r2SCAN meta-GGA run on zinc-blende boron phosphide, Mn_i finished: r_min(Mn–B), charge state q = +2 = 2.05 Å